| formula | symmetry | theory | result |
|---|---|---|---|
| Au5Y2F21 | P2/c | r2SCAN meta-GGA | Y 4d orbital occupancy per atom 0.9; centroid of the occupied Y 4d PDOS (E_VBM = 0) -3.79 eV; Au 5d orbital occupancy per atom 8.6; centroid of the occupied Au 5d PDOS (E_VBM = 0) -2.72 eV; F 2p orbital occupancy per atom 5.5; centroid of the occupied F 2p PDOS (E_VBM = 0) -2.83 eV |
| Ni3O5B | Pbam | r2SCAN+U | Ni 3d orbital occupancy per atom 8.2; normalized first moment of the occupied Ni 3d projected density of states about EF -3.21 eV; B 2p orbital occupancy per atom 1.0; normalized first moment of the occupied B 2p projected density of states about EF -5.76 eV; O 2p orbital occupancy per atom 5.1; normalized first moment of the occupied O 2p projected density of states about EF -4.01 eV |
| C6H4CuN5 | P-1 | r2SCAN+rVV10 | Cu 3d orbital occupancy per atom 9.7; centroid of the occupied Cu 3d PDOS (E_VBM = 0) -0.85 eV; C 2p orbital occupancy per atom 2.4; centroid of the occupied C 2p PDOS (E_VBM = 0) -6.09 eV; N 2p orbital occupancy per atom 3.1; centroid of the occupied N 2p PDOS (E_VBM = 0) -5.50 eV |
| Ga10PtY2 | I4/mmm | r2SCAN meta-GGA | Ga 4p orbital occupancy per atom 2.2; normalized first moment of the occupied Ga 4p projected density of states about EF -4.16 eV |
| Mg3Ni4As4 | Immm | r2SCAN meta-GGA | Ni 3d orbital occupancy per atom 8.9; normalized first moment of the occupied Ni 3d projected density of states about EF -2.10 eV; As 4s orbital occupancy per atom 1.7; normalized first moment of the occupied As 4s projected density of states about EF -12.13 eV; As 4p orbital occupancy per atom 4.3; normalized first moment of the occupied As 4p projected density of states about EF -4.46 eV |
| La2PtSi | Amm2 | r2SCAN meta-GGA | Si 3p orbital occupancy per atom 3.0; normalized first moment of the occupied Si 3p projected density of states about EF -2.08 eV |
| Ir2LaP | Cmcm | r2SCAN meta-GGA | P 3p orbital occupancy per atom 3.4; normalized first moment of the occupied P 3p projected density of states about EF -5.86 eV |
| FeCrP2 | Pmc21 | r2SCAN meta-GGA | Cr 3d orbital occupancy per atom 5.3; normalized first moment of the occupied Cr 3d projected density of states about EF -2.41 eV; Fe 3d orbital occupancy per atom 7.0; normalized first moment of the occupied Fe 3d projected density of states about EF -2.45 eV; P 3p orbital occupancy per atom 3.5; normalized first moment of the occupied P 3p projected density of states about EF -4.84 eV |
| Al3LiFr2F12 | R-3m | r2SCAN meta-GGA | Al 3p orbital occupancy per atom 0.5; centroid of the occupied Al 3p PDOS (E_VBM = 0) -3.55 eV; F 2p orbital occupancy per atom 5.7; centroid of the occupied F 2p PDOS (E_VBM = 0) -1.76 eV |
| Rb3SmP2S8 | P21 | r2SCAN+rVV10 | Rb 4p orbital occupancy per atom 6.0; centroid of the occupied Rb 4p PDOS (E_VBM = 0) -10.23 eV; Sm 5d orbital occupancy per atom 1.8; P 3p orbital occupancy per atom 2.8; S 3p orbital occupancy per atom 4.7; centroid of the occupied S 3p PDOS (E_VBM = 0) -2.23 eV |
| RaSrInSbO6 | F-43m | r2SCAN meta-GGA | Sb 5p orbital occupancy per atom 1.1; centroid of the occupied Sb 5p PDOS (E_VBM = 0) -4.32 eV; O 2p orbital occupancy per atom 5.2; centroid of the occupied O 2p PDOS (E_VBM = 0) -1.72 eV |
| In3Y7C2 | Cmmm | r2SCAN meta-GGA | C 2p orbital occupancy per atom 3.4; normalized first moment of the occupied C 2p projected density of states about EF -2.29 eV |
| PaTl2Te3 | C2/m | r2SCAN+rVV10 | Tl 6s orbital occupancy per atom 1.9; centroid of the occupied Tl 6s PDOS (E_VBM = 0) -5.04 eV; Tl 6p orbital occupancy per atom 1.1; Pa 6d orbital occupancy per atom 2.5; Pa 5f orbital occupancy per atom 1.8; centroid of the occupied Pa 5f PDOS (E_VBM = 0) -0.63 eV |
| Pu2CuTlS4 | Cmcm | r2SCAN meta-GGA | Tl 6s orbital occupancy per atom 1.9; centroid of the occupied Tl 6s PDOS (E_VBM = 0) -4.92 eV; Tl 6p orbital occupancy per atom 0.8; Cu 3d orbital occupancy per atom 9.7; centroid of the occupied Cu 3d PDOS (E_VBM = 0) -2.42 eV; Pu 6d orbital occupancy per atom 2.0 |
| UCs4Ge8O20 | P21/c | r2SCAN+U | Ge 4s orbital occupancy per atom 0.5; centroid of the occupied Ge 4s PDOS (E_VBM = 0) -9.60 eV; Ge 4p orbital occupancy per atom 1.0; centroid of the occupied Ge 4p PDOS (E_VBM = 0) -6.46 eV; O 2p orbital occupancy per atom 5.0; centroid of the occupied O 2p PDOS (E_VBM = 0) -4.65 eV |
| Pt3Pd4Mo2 | P-1 | r2SCAN meta-GGA | Mo 4d orbital occupancy per atom 5.1; normalized first moment of the occupied Mo 4d projected density of states about EF -2.87 eV; Pd 4d orbital occupancy per atom 9.2; normalized first moment of the occupied Pd 4d projected density of states about EF -3.21 eV; Pt 5d orbital occupancy per atom 8.9; normalized first moment of the occupied Pt 5d projected density of states about EF -3.66 eV |
| S8O | Pca21 | r2SCAN+rVV10 | S 3p orbital occupancy per atom 3.7; centroid of the occupied S 3p PDOS (E_VBM = 0) -3.04 eV; O 2p orbital occupancy per atom 4.7; centroid of the occupied O 2p PDOS (E_VBM = 0) -3.92 eV |
| RuLa2Si3 | Fmmm | r2SCAN meta-GGA | Si 3p orbital occupancy per atom 2.9; normalized first moment of the occupied Si 3p projected density of states about EF -3.01 eV |
| RhNaCs2Br6 | P-3m1 | r2SCAN+rVV10 | Cs 5p orbital occupancy per atom 6.0; centroid of the occupied Cs 5p PDOS (E_VBM = 0) -7.06 eV; Rh 4d orbital occupancy per atom 7.8; centroid of the occupied Rh 4d PDOS (E_VBM = 0) -1.79 eV; Br 4p orbital occupancy per atom 5.5; centroid of the occupied Br 4p PDOS (E_VBM = 0) -1.87 eV |
| Zn4Ca3Ge4 | Immm | r2SCAN meta-GGA | Zn 3d orbital occupancy per atom 10; normalized first moment of the occupied Zn 3d projected density of states about EF -7.91 eV; Ge 4s orbital occupancy per atom 1.6; normalized first moment of the occupied Ge 4s projected density of states about EF -9.03 eV; Ge 4p orbital occupancy per atom 4.0; normalized first moment of the occupied Ge 4p projected density of states about EF -2.92 eV |
| Cm3Si2S8I | C2/c | r2SCAN meta-GGA | Cm 6d orbital occupancy per atom 1.8; Cm 5f orbital occupancy per atom 7.1; occupied Cm 5f band center relative to the VBM -2.67 eV; Si 3p orbital occupancy per atom 2.2; S 3p orbital occupancy per atom 4.6; centroid of the occupied S 3p PDOS (E_VBM = 0) -2.34 eV |
| ZnMg2Y | Cmcm | r2SCAN meta-GGA | Y 4d orbital occupancy per atom 2.6; normalized first moment of the occupied Y 4d projected density of states about EF -1.42 eV; Zn 3d orbital occupancy per atom 10; normalized first moment of the occupied Zn 3d projected density of states about EF -7.38 eV |
| BiMnFeCmO6 | P21 | r2SCAN+U | Fe 3d orbital occupancy per atom 6.1; centroid of the occupied Fe 3d PDOS (E_VBM = 0) -3.57 eV; Cm 6d orbital occupancy per atom 1.2; occupied Cm 6d band center relative to the VBM -4.36 eV; Cm 5f orbital occupancy per atom 7.1; occupied Cm 5f band center relative to the VBM -1.79 eV |
| Co2FeMnP2 | Pmc21 | r2SCAN meta-GGA | P 3p orbital occupancy per atom 3.8; normalized first moment of the occupied P 3p projected density of states about EF -5.66 eV |
| PtBa4SBr2 | P2/m | r2SCAN+rVV10 | Br 4p orbital occupancy per atom 5.8; normalized first moment of the occupied Br 4p projected density of states about EF -5.92 eV |
| Hf2Nd2O5S2 | I4/mmm | r2SCAN meta-GGA | Nd 5d orbital occupancy per atom 1.5; centroid of the occupied Nd 5d PDOS (E_VBM = 0) -3.19 eV; Hf 5d orbital occupancy per atom 1.7; centroid of the occupied Hf 5d PDOS (E_VBM = 0) -4.32 eV; O 2p orbital occupancy per atom 4.9; centroid of the occupied O 2p PDOS (E_VBM = 0) -3.51 eV |
| Fe17Th2H3 | R-3m | r2SCAN meta-GGA | Th 6d orbital occupancy per atom 3.2; normalized first moment of the occupied Th 6d projected density of states about EF -2.78 eV; Th 5f orbital occupancy per atom 0.6; normalized first moment of the occupied Th 5f projected density of states about EF -1.67 eV; Fe 3d orbital occupancy per atom 6.7; normalized first moment of the occupied Fe 3d projected density of states about EF -2.48 eV |
| PtHgCl6 | C2/c | r2SCAN+rVV10 | Hg 5d orbital occupancy per atom 10; centroid of the occupied Hg 5d PDOS (E_VBM = 0) -5.33 eV; Pt 5d orbital occupancy per atom 8.0; centroid of the occupied Pt 5d PDOS (E_VBM = 0) -3.58 eV; Cl 3p orbital occupancy per atom 5.4; centroid of the occupied Cl 3p PDOS (E_VBM = 0) -2.07 eV |
| NiCaSi | C2/m | r2SCAN meta-GGA | Ni 3d orbital occupancy per atom 9.0; normalized first moment of the occupied Ni 3d projected density of states about EF -2.12 eV; Si 3p orbital occupancy per atom 3.5; normalized first moment of the occupied Si 3p projected density of states about EF -3.13 eV |
| Ba2Au4In3Ge | P-4m2 | r2SCAN meta-GGA | In 5p orbital occupancy per atom 2.4; normalized first moment of the occupied In 5p projected density of states about EF -2.74 eV; Ge 4s orbital occupancy per atom 1.7; normalized first moment of the occupied Ge 4s projected density of states about EF -8.13 eV; Ge 4p orbital occupancy per atom 3.1; normalized first moment of the occupied Ge 4p projected density of states about EF -2.72 eV |
| Mn4P7O24 | P-1 | r2SCAN+U | Mn 3d orbital occupancy per atom 4.8; centroid of the occupied Mn 3d PDOS (E_VBM = 0) -4.00 eV; P 3p orbital occupancy per atom 1.1; centroid of the occupied P 3p PDOS (E_VBM = 0) -6.24 eV; O 2p orbital occupancy per atom 5.0; centroid of the occupied O 2p PDOS (E_VBM = 0) -3.83 eV |
| C18H10Cl2N2O | P-1 | r2SCAN+rVV10 | N 2p orbital occupancy per atom 3.5; centroid of the occupied N 2p PDOS (E_VBM = 0) -3.17 eV; Cl 3p orbital occupancy per atom 5.0; centroid of the occupied Cl 3p PDOS (E_VBM = 0) -2.95 eV |